Calculated properties

When La₂Si₃O₉ in #176 is calculated with r²SCAN+rVV10, the calculated density is 4.23 g/cm³, the energy above the convex hull of competing phases is 56 meV per atom and the cohesive energy Ec is 6.85 eV per atom.

We ran DFT (r2SCAN) on LaNiP in #194 and found that its calculated density is 6.60 g/cm³, its energy above the convex hull of competing phases is 11 meV per atom, its cohesive energy Ec is 5.25 eV per atom and its total DOS at the Fermi energy is 0.51 per eV per atom.

When Li₁₅Ba₂Al₂ in #166 is calculated with r²SCAN+rVV10, the calculated density is 1.58 g/cm³, the energy above the convex hull of competing phases is 31 meV per atom, the cohesive energy Ec is 1.93 eV per atom and the total DOS at the Fermi energy is 0.35 per eV per atom.

We ran DFT (r2SCAN) on NbGe in #71 and found that its calculated density is 7.78 g/cm³, its energy above the convex hull of competing phases is 105 meV per atom, its cohesive energy Ec is 5.51 eV per atom and its total DOS at the Fermi energy is 0.24 per eV per atom.

We ran DFT (r2SCAN) on monocalcium silicate in #19 and found that its calculated density is 2.99 g/cm³, its energy above the convex hull of competing phases is 80 meV per atom and its cohesive energy Ec is 6.25 eV per atom. Measurements on CaSiO3 (wollastonite, P-1) find a density of 2.8 g/cm³.

When LiSbTeO₆ in #163 is calculated with DFT (r2SCAN), the calculated density is 5.32 g/cm³, the energy above the convex hull of competing phases is 0 meV per atom and the cohesive energy Ec is 4.05 eV per atom.

We ran r²SCAN+rVV10 on Cu₁₀Sn₃ in #176 and found that its calculated density is 9.26 g/cm³, its energy above the convex hull of competing phases is 20 meV per atom, its cohesive energy Ec is 3.97 eV per atom and its total DOS at the Fermi energy is 0.22 per eV per atom. In the lab, Cu10Sn3 (ζ-bronze, P63) shows a density of 8.95 g/cm³ (directly measured density).

We ran r²SCAN+rVV10 on Hg₈Zn₃NiSe₁₂ in #1 and found that its calculated density is 7.38 g/cm³, its energy above the convex hull of competing phases is 43 meV per atom and its cohesive energy Ec is 2.38 eV per atom.

We ran DFT (r2SCAN) on Tl₄Au₆Se₅ in #190 and found that its calculated density is 9.47 g/cm³, its energy above the convex hull of competing phases is 45 meV per atom and its cohesive energy Ec is 3.03 eV per atom.

We ran DFT (r2SCAN) on Mg7Au2In in C2/m and found that its calculated density is 5.60 g/cm³, its energy above the convex hull of competing phases is 31 meV per atom, its cohesive energy Ec is 2.46 eV per atom and its total DOS at the Fermi energy is 0.30 per eV per atom.

We ran DFT (r2SCAN) on Sr₃Pt₂Zn₃ in #63 and found that its calculated density is 7.17 g/cm³, its energy above the convex hull of competing phases is 0 meV per atom, its cohesive energy Ec is 3.29 eV per atom and its total DOS at the Fermi energy is 0.51 per eV per atom.

We ran DFT (r2SCAN) on Ti2V2C3 in C2/m and found that its calculated density is 5.14 g/cm³, its energy above the convex hull of competing phases is -6 meV per atom, its cohesive energy Ec is 6.75 eV per atom and its total DOS at the Fermi energy is 0.38 per eV per atom.